- FeCrBr₆, isolated sheet, +0.8% in-plane biaxial strain: rSCAN (remark: not the ground state) total magnetic moment per atom 1.00 μ_B/atom
- dhcp aluminum, shear strain of +1.5% between the [1-100] and [11-20] directions: DFT-r2SCAN density of states within about 0.2 eV of the Fermi energy 0.364 states/eV per atom, average band velocity magnitude at EF 13.55 10⁵ m/s, strain-induced change in total energy 0.732 meV/atom, tangential stress 0.755 GPa
- rhombohedral perovskite cesium germanium chloride, same cell size and shape as CsGeBr₃: MACE-MPA-0 (machine-learned potential) elastic stiffness constant C44 4.25 GPa, Poisson's ratio νH in the Hill approximation 0.237, polycrystalline longitudinal sound velocity 1.931 km/s, vt (polycrystal) 1.134 km/s, Debye temperature (elastic) 110.5 K
- monoclinic ordered Zr₀.₅Ti₀.₅SeTe (No. 10), under biaxial strain of -1.6% in the (001) plane: PBE+D3(BJ) a 6.165 Å, lattice constant b 3.617 Å, unit-cell edge length c 6.459 Å, ρ 6.370 g/cm3, mean nearest-neighbor separation 2.654 Å, minimum distance from Se to its nearest neighbors 2.589 Å
- orthorhombic NbZrHf₂O₈ (No. 25), under biaxial strain of -2% in the (001) plane: PET-OMat-S (machine-learned potential) strain-induced change in total energy 15.53 meV/atom, ⟨σ∥⟩ (tension positive) -11.34 GPa
- monoclinic Ir₃PtGeSi₃ (No. 6): PET-OMat-S (machine-learned potential) E_form -0.62 eV atom⁻¹
- cubic perovskite lithium barium fluoride: PBE+D3 Poisson's ratio νH in the Hill approximation 0.247, polycrystalline longitudinal sound velocity 4.986 km/s, vt (polycrystal) 2.891 km/s, Debye temperature (elastic) 406.5 K [measured: Poisson's ratio = 0.244 (single crystal, 293 K, Hill average of single-crystal constants, ultrasonic pulse), longitudinal speed of sound = 5.082 km/s (single crystal, 293 K, Hill average of single-crystal constants, ultrasonic pulse), transverse speed of sound = 2.956 km/s (cubic, 293 K, Hill average of single-crystal elastic constants, ultrasonic pulse), Debye temperature = 417.9 K (cubic, 293 K, from elastic constants, from room-temperature elastic constants, Hill average, ultrasonic pulse)]
- monoclinic ordered K₀.₂₅Li₀.₇₅FeF₃ (No. 6): DFT-r2SCAN max. atomic spin moment ms 3.710 μ_B
- GeBiSbS₄, isolated sheet, +0.5% in-plane biaxial strain: r2SCAN+rVV10 (remark: doubtful) ionization potential (IP) 5.89 eV
- ordered SnS₁.₅Se₀.₅, isolated sheet: r2SCAN+rVV10 (remark: doubtful) CBM depth below vacuum 5.17 eV
- rhombohedral ordered GeS₀.₅Te₀.₅ (No. 160), (10-10) in-plane biaxial strain of +1.5%, no out-of-plane cell relaxation: DFT-PBE strain-induced change in total energy 2.784 meV/atom, ⟨σ∥⟩ (tension positive) 1.136 GPa
- La3CoNi2 (Pnma): DFT-PBE E_form -0.23 eV atom⁻¹
- hexagonal ReHfS₂Se₂ (No. 187): PBE+D3(BJ) mean atomic volume 20.6 Å^3/atom
- cubic Ru (ruthenium) (No. 225): DFT-PBE (remark: doubtful) ρ 12.14 g/cm3 [measured: Ru (P63/mmc): density = 12.2 g/cm³ (at STP)]
- orthorhombic CaNaAsO₄ (No. 62), under biaxial strain of +1.5% in the (001) plane: DFT (LDA) theoretical VBM–CBM gap 3.42 eV
- orthorhombic In₉Mn₂Nd (No. 65): DFT-PBE a 9.754 Å, lattice constant b 16.71 Å, unit-cell edge length c 3.504 Å
- trigonal ordered In₀.₅Ga₀.₂₅Al₀.₂₅N (No. 156), under biaxial strain of -0.8% in the (0001) plane: DFT-PBEsol mean atomic volume 13.0 Å^3/atom
- In2AlAsSb2 (P3m1): DFT (LDA) density of states within about 0.2 eV of the Fermi energy 0.037 states/eV per atom
- MnCoNi2 (Pmm2), -1.5% biaxial strain in the (001) plane: PET-OMat-S (machine-learned potential) mean atomic volume 11.1 Å^3/atom
- orthorhombic In₃P₂Sb (No. 20): DFT-PBEsol ΔE vs. I-4m2 order -10.66 meV/atom
- monoclinic GaCuSSe (No. 9): DFT-HSE06 theoretical VBM–CBM gap 1.67 eV [measured: GaCuSSe (I-42d): optical gap = 1.92 eV (temperature not clearly stated, probably 77 K, absorption)]
- hexagonal Ni₃Mn₃AsP₂ (No. 174), under biaxial strain of +2.4% in the (0001) plane: DFT-PBEsol mean atomic volume 11.6 Å^3/atom
- trigonal VWN₂ (No. 156): DFT (LDA) a 2.971 Å, unit-cell edge length c 5.674 Å, ρ 10.06 g/cm3, mean nearest-neighbor separation 1.872 Å, minimum distance from W to its nearest neighbors 1.955 Å, longest W–X distance (X = first-shell neighbor) 2.077 Å
- orthorhombic Ag₂TlI₃ (No. 63): DFT-PBEsol E_form -0.47 eV atom⁻¹